amorphous InGaZnO_x (In/Ga/Zn molar ratio 1/1/4), In atom (bonded to 6 O; 3.70 Å from the defect) at an O vacancy holding one H (charge +1; as H on metal; the missing O was bonded to 1 In and 3 Zn; nearest metals Zn at 1.8 Å, Zn at 1.8 Å, Zn at 2.0 Å, In at 2.4 Å and Ga at 3.6 Å)
functional: HSE06 on r2SCAN geometries
remark: such values missed their lab check, which had only other elements; a learned potential made the glass
C_Q(¹¹⁵In): 239 MHz

(101) face of α-cristobalite (SiO2) bearing 4.9 single silanols (≡Si–OH) per square nanometre, reaction O-Ti(OEt)3* + H → O-Ti(OEt)2* + EtOH (ligand's removal by a hydrogen atom; following O-H* + Ti(OEt)4 → O-Ti(OEt)3* + EtOH; the grafted Ti is bonded to one O of the surface), 1.63 nm² cell
functional: r2SCAN+rVV10
vacuum-aligned highest occupied eigenvalue of the slab in the final state without any gas-phase product: -3.63 eV
vacuum-referenced LUMO level of the slab after the step and desorption of any gaseous product: -2.04 eV
outward dipole moment change Δμ per cell after the reaction step, relative to the surface before it, excluding any gas-phase product: -0.33 e Å

hydroxyl-covered monoclinic ZrO2(-111) with a bridging OH density of 4.5 × 10¹⁴ cm⁻², C atom (bonded to 2 C and 2 Co) of intact adsorbed dicobalt hexacarbonyl tert-butylacetylene, coverage 0.75 per nm²
functional: r2SCAN ΔSCF on r2SCAN+rVV10 geometries
remark: not checked against measurements; at best metastable, as a reacted form is lower; less sure, as electrons probably drifted into a level that the hole pulls down
core-level C 1s binding-energy shift (relative to C bonded to 2 C and 2 Co in gaseous CCTBA): -0.69 eV
final-state (screening) part of the C 1s shift (relative to C bonded to 2 C and 2 Co in gaseous CCTBA): -0.86 eV

wurtzite-type Al0.75Sc0.25N doped with titanium on 8.33% of the cation sites and carbon on 8.33% of the anion sites, stress-free, one quasi-random Al32Sc12Ti4C4N44 cell, uniform polarization reversal through the layered hexagonal structure
functional: LDA
remark: the same calculation in r2SCAN+rVV10 missed its lab check; real films switch at far lower fields
E_c,int from the path's maximum slope, forward direction: 8.7 MV/cm
intrinsic E_c from the steepest slope of the path (backward): 5.7 MV/cm

sapphire (aluminum(III) oxide), F(O)–Zr(Al), charge +1, spin 1/2, about C1 symmetry, nucleus: Al with 5 O at 1.76 to 2.00 Å, 2.9 Å from the atom with the most spin
functional: DD-PBE0 on HSE06 geometries
²⁷Al nuclear quadrupole coupling constant (NQCC): 5.48 MHz
integrated spin magnetization in the atom's Voronoi volume: 0.033 electrons

Si diffusion along the Σ7 (21-30)[0001] symmetric tilt grain boundary in hcp Ru
functional: r2SCAN
remark: this method missed its lab check
total activation energy for diffusion along [0001]: 1.92 eV
total activation energy for diffusion along [4-510]: 3.92 eV

monoclinic gallium sesquioxide, Au(Ga), on the Ga site with 6 O neighbours at a mean 2.00 Å, net spin 0 μB at charge 0 and 1 μB at charge -1
functional: HSE06
remark: such values missed their lab check
reorganisation energy λ for q = 0, starting at the q = -1 equilibrium geometry: 1.33 eV
HR factor, q = 0, starting at the q = -1 geometry: 29
effective vibrational energy ħΩ of the charge 0 state along the 0/-1 configuration coordinate: 41 meV
reorganisation energy λ for q = -1, starting at the q = 0 equilibrium geometry: 1.39 eV
HR factor, q = -1, starting at the q = 0 geometry: 35
effective vibrational energy ħΩ of the charge -1 state along the 0/-1 configuration coordinate: 35 meV

the reaction H2* + I* → HI* + H* on Si-terminated HfSi(210) (axes b < c < a)
functional: RPBE//rev-vdW-DF2
E_act vs. separately adsorbed reactants: 1.54 eV

zinc-blende carborundum, Mg(Si), net spin 1 μB at charge -1 and 0 μB at charge -2
functional: r2SCAN + one-dimensional multiphonon theory with HSE06 coupling
remark: from an extrapolated curve; other routes probably dominate; such values missed their lab check badly, and real capture can be far faster
direct MPE hole capture cross section at 300 K (initial charge -2): 4.2e-15 cm²

migration of phosphorus in the plane of the coincidence interface between Rh(111) and the Ti-terminated (111) face of TiN, matched at 16:13 surface cells, rotated by 13.9°, TiN strained by -0.4% and -0.4%
functional: PBEsol
remark: the same calculation in r2SCAN missed its lab check; an idealized interface; may depend on the cell's width
energy of the segregated solute minus that at its most stable site in bulk Rh: -0.64 eV

non-crystalline In-Zn oxide of metal composition In:Zn = 5:1, In atom (bonded to 5 O at 2.05 to 2.30 Å), defect-free, quenched sample 3
functional: r2SCAN with semicore states
remark: such values missed their lab check, which had only other elements; a learned potential made the glass
C_Q(¹¹⁵In): -209 MHz

reaction MoH2Cp2* → MoH2(cyclo[CCHCHCHCH])(Cp)* + H* on Si-terminated tetragonal MoSi2(112) precovered with 4.8 CH3 per nm², 1.65 nm² cell
functional: rev-vdW-DF2
remark: this method missed its lab check on clean surfaces' barriers
forward activation barrier from the adsorbed reactant: 1.55 eV
transition-state energy referenced to the vapour-phase reactant: 1.11 eV

zinc-blende GaP (space group F-43m), Hf on Ga's site, charge +1, atom: P with 3 Ga at 2.39 Å and 1 Hf at 2.49 Å, 2.5 Å from the defect
functional: r2SCAN ΔSCF
remark: such values missed their lab check, which had only other elements; one k-point can split like atoms by about 0.3 eV
ΔE_B(P 2p) relative to the perfect crystal: 0.15 eV
initial-state P 2p binding-energy shift with respect to the pristine crystal: 0.08 eV
final-state term of the P 2p CLS (referenced to the defect-free bulk): 0.07 eV

originally adsorbate-free Si(100) with buckled dimer rows in p(2×2) order, with 13.5 I nm⁻² added by adsorption, reaction 1/2 I2(g) → I(surface), 1.18 nm² cell
functional: HSE06//r2SCAN+rVV10
remark: r2SCAN+rVV10 missed its lab check on metals; a rebuilt layer, which a real surface needn't reach
mean reaction energy between zero coverage and this coverage: -0.78 eV
average ΔE of reaction over the coverage range from 10.2 per nm² to the present coverage: 0.00 eV

a-GaF3, reaction Ga(Me2amd)* + 2 F* → Ga vacancy + GaF2(Me2amd)(g) (Me2amd = N,N'-dimethylacetamidinate) at a top Ga atom (originally bonded to 5 F), 1.39 nm² cell
functional: rev-vdW-DF2//r2SCAN+rVV10
remark: not checked against measurements; one site of one small amorphous model
E_des of the etch product: 2.59 eV

amorphous SiC:H with a hydrogen content of 42 at.% (simulation cell Si40C44H60), reaction Si-Si + H2S → Si-SH + H-Si of one molecule with one Si-Si bond, at one 2.31 Å bond picked as typical, with the attacked Si bonded to 1 H, 2 C and 1 Si, and the leaving Si to 2 C and 2 Si at angles of 103°, 113° and 114° to the bond
functional: transition-state theory on r2SCAN+rVV10
remark: not checked against measurements; the glass is a bond-switching model; other bonds change too; no tunnelling or back reaction
log10(A/s⁻¹) at 25 °C (ZPE term included in A): 14.1
log10(k/s⁻¹) at 400 °C, with the molecule already next to the bond: -3.0
log₁₀ of the pseudo-first-order rate constant per bond in s⁻¹, in equilibrium with gas at 1 bar and 400 °C: -13.6
log10(A/s⁻¹) at 400 °C (ZPE term included in A): 13.4
log10(k/s⁻¹) at 900 °C, with the molecule already next to the bond: 3.8
log₁₀ of the pseudo-first-order rate constant per bond in s⁻¹, in equilibrium with gas at 1 bar and 900 °C: -5.4

rearranged form of amorphous HfO2 with F, then modified (O replaced by 2 F: 1.7 per nm²), recoil ejection of HfF from the surface, kick along the outward normal to the group HfF as a whole, which has 5 Hf-O and 2 Hf-F bonds to the surface and whose Hf lies 3.35 Å below the highest atom, 1.19 nm² cell at 0 K, one trajectory after a recoil of 18.64 eV, the departing fragment being the kicked atoms with any ligands that hung on them, less any that have broken away
functional: r2SCAN molecular dynamics
remark: may be off, as the trajectory didn't conserve energy well; a learned potential made the glass
perpendicular kinetic energy of the ejecting fragment, t = 13.77 fs: 16.45 eV
perpendicular kinetic energy of the ejecting fragment, t = 25.37 fs: 13.54 eV
perpendicular kinetic energy of the ejecting fragment, t = 39.99 fs: 10.32 eV
perpendicular kinetic energy of the ejecting fragment, t = 57.12 fs: 8.04 eV
perpendicular kinetic energy of the ejecting fragment, t = 76.79 fs: 7.29 eV
perpendicular kinetic energy of the ejecting fragment, t = 96.63 fs: 5.05 eV

zinc-blende gallium monoarsenide, Be(Ga)–Li(i), charge 0, C3v symmetry, atom: the defect's Li, with 1 Be, 3 Ga and 6 As as neighbours
functional: r2SCAN
remark: may depend on the cell's size and k-points
on-site force constant along the stiffest axis (all other atoms fixed): 2.83 eV/Å²
self-force constant along the middle principal axis with the rest of the lattice frozen: 2.81 eV/Å²
on-site IFC (softest axis, other atoms fixed): 2.81 eV/Å²

gaseous Sn(CH3)2(NH2)2
functional: ωB97X-D3(BJ)
μ_tot: 0.83 D

individual titanium atom adsorbed on the (110) surface of tantalum under an equibiaxial compressive strain of 3%
functional: PBEsol
remark: the same calculation in r2SCAN+rVV10 missed its lab check on metal adatoms; functionals disagree on its spin
E_ads (vs. isolated atom, negative = bound): -5.313 eV

tetragonal rutile tin(IV) oxide, N(O), net spin 1 μB at charge 0 and 0 μB at charge -1
functional: r2SCAN + one-dimensional multiphonon theory with HSE06 coupling
remark: other routes probably dominate; depends on where the coupling is taken; such values missed their lab check badly, and real capture can be far faster
direct non-radiative multiphonon capture cross-section for electrons at 300 K, defect initially in charge state 0: 3.5e-22 cm²

HfZrO4 (space group Pc), S on O's site, on the O site with 2 Hf + 1 Zr neighbours at a mean 2.11 Å, net spin 0 μB at charge +2 and 1 μB at charge +1, in a metastable form at charge +1
functional: r2SCAN
remark: one charge is never the lowest (negative U); such energies were too low in their lab check
E_em for electron capture at q = +2 (vertical, if radiative): 0.29 eV

C_O point defect close to the interface of amorphous Al2O3 on amorphous InGaZn4O7, 6.6 Å into the amorphous InGaZn4O7 from interface 1
functional: HSE06
remark: one site in one model; one charge is only metastable; includes a wider rearrangement of the stack; this method missed its lab check
ε(+2/+1) − E_VBM, a-InGaZn4O7: 3.76 eV

gaseous AsH2Me, name: methylarsine
functional: binary-encounter-Bethe (BEB) theory on G0W0 levels//ωB97X-D3(BJ)
remark: this method missed its lab check
maximum total electron ionization cross section σ_max: 8.29 Å²

bare tetragonal SrTiO3(001), TiO2-ended, ordered monolayer of the phosphonic acid C10H6F17O3P (R-PO(OH)2 → RPO3H* + H*, R = 1H,1H,2H,2H-perfluorodecyl, H* on a surface anion), 3.3 molecules per nm², 1 per cell
functional: rev-vdW-DF2
remark: this kind of calculation missed its lab check
SAM thickness (uncoated surface's top atom to molecules' top atom, H atoms excluded): 14.6 angstrom

indium gallium zinc oxide (space group P2/m, no. 10), W(In)–Zn(Ga), Ga and Zn ordered in rows, charge +1, spin 1/2, on the In site with 6 O at a mean 2.19 Å, about C1 symmetry, nucleus: W with 6 O at 1.87 to 2.07 Å, part of the defect and with the most spin
functional: HSE06
remark: transition-metal guests' couplings missed their lab check; the orbital term is left out, and may be large; the isotropic part lacks core polarization; in a test radical the isotropic part was over 25% off the all-electron value
¹⁸³W anisotropic HFCC (A∥ − A_iso)/2: -34.3 MHz

TaN(100) (cubic, clean, distorted), surface Ta atom (bonded to 5 N, and to Cl and Ta of the adsorbate; 0.5 Å below the adsorbate-free surface's top heavy atom; one of 2 alike) beside intact adsorbed TaCl5, coverage 0.65 per nm²
functional: PBEsol ΔSCF on r2SCAN+rVV10 geometries
remark: its lab check passed, but had no case like this; the thin slab distorts; the surface is metastable, as it has a lower form; the slab is probably too thin, so it may be 0.4 eV off; its calibration, in a metal, may not carry over
E_B(Ta 4f7/2) (E_F = 0, calibrated to one experimental line): 23.70 eV

short-circuited TiN(111)/AlN(0001)/TiN(111) capacitor with a wurtzite film and Ti-terminated electrodes, 8 cation planes thick, rock-salt TiN strained to fit the film, abrupt single-domain model, with 1/3 N removed for each outermost cation at its top interface, polarized away from the top interface, planes counted from the interface that the polarization points away from
functional: r2SCAN+rVV10
remark: not checked against measurements
out-of-plane polar offset Δz(cation–anion) at cation plane 2: 0.60 angstrom
out-of-plane polar offset Δz(cation–anion) at cation plane 3: 0.60 angstrom
out-of-plane polar offset Δz(cation–anion) at cation plane 4: 0.60 angstrom
out-of-plane polar offset Δz(cation–anion) at cation plane 5: 0.60 angstrom
out-of-plane polar offset Δz(cation–anion) at cation plane 6: 0.61 angstrom
out-of-plane polar offset Δz(cation–anion) at cation plane 7: 0.61 angstrom

the product complex of the gas-phase ligand exchange Ir(CH3)F5 + Al(CH3)3 → Ir(CH3)2F4 + Al(CH3)2F, quartet
functional: ωB97X-D3(BJ)
aluminum–fluorine distance for the bond that the reaction forms: 1.67 angstrom
Al-F MBO (bond formed on reaction): 1.07

gas-phase reaction RhH(PF3)4 + HCl → RhCl(PF3)4 + H2
functional: transition-state theory with Eckart tunneling on r2SCAN-D4//ωB97X-D3(BJ)
remark: the same calculation in ωB97M-V missed its lab check on rates
log10 k_HPL at 100 °C (k in cm³/molecule/s): -31.5
log10 k_HPL at 200 °C (k in cm³/molecule/s): -27.6
log10 k_HPL at 300 °C (k in cm³/molecule/s): -25.1
log10 k_HPL at 400 °C (k in cm³/molecule/s): -23.3

KTaO3 with the perovskite structure, (110) film at +2% biaxial strain, space group Cmm2, pseudocubic axes a ≤ b, single domain at 0 K and fixed strain
functional: LDA
remark: the same calculation in r2SCAN+rVV10 missed its lab check; the cell is polar, so this may be a frozen ferroelectric's response; the soft mode is very sensitive to the pseudopotentials
average total (electronic + ionic) dielectric constant: 102
out-of-plane static κ: 111
static relative permittivity along the a axis: 129
static ε_r along b: 129
static k value in the c direction: 47.9

single Mn atom adsorbed on Ag(100)
functional: transition-state theory on r2SCAN+rVV10
remark: this method missed its lab check on barriers; the prefactor is assumed, and may be tenfold off
surface exchange rate per path for the adatom at 25 °C: 290 s⁻¹
surface exchange rate per path for the adatom at 100 °C: 30000 s⁻¹
surface exchange rate per path for the adatom at 250 °C: 6.1e+06 s⁻¹
surface exchange rate per path for the adatom at 400 °C: 1.2e+08 s⁻¹